Calculated properties

[r2SCAN meta-GGA] molybdenum monophosphide in P-6m2, WC prototype, fully relaxed shear in the (0001)[1-100] slip system: length of the most stretched Mo–P bond at 0% shear strain = 2.453 angstrom, length of the most stretched Mo–P bond at 1.4% shear strain = 2.471 angstrom, length of the most stretched Mo–P bond at 3.5% shear strain = 2.499 angstrom, length of the most stretched Mo–P bond at 7% shear strain = 2.552 angstrom, length of the most stretched Mo–P bond at 10.5% shear strain = 2.615 angstrom, length of the most stretched Mo–P bond at 14% shear strain = 2.695 angstrom
[transition-state theory on HSE06-D3(BJ)//r²SCAN+rVV10 with a ωB97M-V cluster correction] α-cristobalite SiO2(101) at a hydroxyl coverage of 4.9 nm⁻² (one OH per silanol Si), reaction O-Si(SiCl3)Cl2* + glycol → O-Si(SiCl3)Cl(OCH2CH2OH)* + HCl (co-reactant's ligand exchange; following O-H* + Si2Cl6 → O-Si(SiCl3)Cl2* + HCl; the grafted Si is bonded to one O of the surface; SiCl3 = trichlorosilyl), simulation cell of area 1.63 nm² (remark: r2SCAN+rVV10 missed its lab check on barriers; a higher saddle may lie on the way): log10 of the gas-surface reaction rate per available site (s⁻¹) at a reactant partial pressure of 1 Torr and 100 °C = 3.7, log10 of the gas-surface reaction rate per available site (s⁻¹) at a reactant partial pressure of 1 Torr and 200 °C = 2.6, log10 of the gas-surface reaction rate per available site (s⁻¹) at a reactant partial pressure of 1 Torr and 300 °C = 1.9, log10 of the gas-surface reaction rate per available site (s⁻¹) at a reactant partial pressure of 1 Torr and 400 °C = 1.4, log10 surface reaction rate constant (s⁻¹, from the adsorbed state, 100 °C) = 5.5, log10 surface reaction rate constant (s⁻¹, from the adsorbed state, 200 °C) = 6.9
[r²SCAN+rVV10] β-Si3N4(0001) surface with 6.0 NH2 and 6.0 NH groups per nm², etch step (*N)SiF3 + HF(g) + H2O(g) → *NH + H2O(g) + SiF4(g) (HF breaking the last Si-N back bond, with H2O as the proton's relay; once the site has reacted with 2 HF; the site also has a dative bond), cell area 1.50 nm² (remark: this method missed its lab check on barriers; the reference surface relaxed to a lower form): reaction barrier with respect to the adsorbed reactant = 1.38 eV, energy of the TS referenced to the separated reactants = -0.19 eV, reverse reaction barrier with the products still adsorbed = 1.87 eV, maximum energy climb along the path through desorption, from any state to a later one = 1.49 eV
[RPBE//r²SCAN+rVV10] otherwise H-covered Si(001)-2×1, reaction SnH3* + H* → SnH2* + H2(g) (elimination from an adsorbed fragment; the group's H leaves with the other site's H) at the two atoms of one dimer (Si-SnH3 and Si-H), 2.36 nm² cell (remark: not checked against measurements; a state may be no true minimum; the path's product lies well above the lowest): ΔE to the adsorbed products (before desorption) = 1.87 eV, desorption energy of the gas-phase product = 0.00 eV
[HSE06 hybrid DFT] MgZnO2 in Pmc21, point defect Er_Zn, alloy with ordered site occupancies: shortest Er–O bond length, q = +1 = 2.11 angstrom, distance of the Er atom from the lattice site, charge +1 = 0.11 angstrom
[G0W0@ωB97X-D3(BJ)//ωB97X-D3(BJ)] gaseous InBr3(NCMe), name: (acetonitrile)tribromoindium (remark: not checked against measurements): binding energy of occupied level 2, counted from the highest, with levels of like energy grouped = 10.2 eV, binding energy of occupied level 3, counted from the highest, with levels of like energy grouped = 10.6 eV, binding energy of occupied level 4, counted from the highest, with levels of like energy grouped = 11.4 eV, binding energy of occupied level 5, counted from the highest, with levels of like energy grouped = 13.2 eV, binding energy of occupied level 6, counted from the highest, with levels of like energy grouped = 14.5 eV, binding energy of occupied level 7, counted from the highest, with levels of like energy grouped = 16.9 eV
[r2SCAN meta-GGA] GaAl3P4 in P-43m, point defect K_Ga, alloy with ordered site occupancies (remark: the spin is unsure): number of unpaired electrons in the +1 charge state = 3, number of unpaired electrons in the 0 charge state = 2, number of unpaired electrons in the -1 charge state = 1, number of unpaired electrons in the -2 charge state = 0.0, μ_K in the PAW sphere at defect charge state q = +1 = 0.12 μB, μ_K in the PAW sphere at defect charge state q = 0 = 0.08 μB
[PBE0-D4//rev-vdW-DF2] sublimation Mg2(tBu)4(s) → Mg2(tBu)4(g), molecular crystal, space group P21/c, Z = 4 in the primitive cell (remark: the same calculation in rev-vdW-DF2 missed its lab check on differences between like compounds): ΔE_sub (static, no vibrations) = 98.9 kJ/mol, latent heat of sublimation at 298 K, estimated by subtracting 2RT from the static energy = 93.9 kJ/mol, D4 dispersion contribution to the static sublimation energy = 112.7 kJ/mol